BiKO2 in #166, at 2.5 GPa; HSE06@PBE; computed minimum direct energy gap: 2.876 eV